Computed values

At the HSE06@PBE level, NaN3 (sodium azide) [C2/m] (at 3 GPa) shows a calculated band gap of 5.53 eV.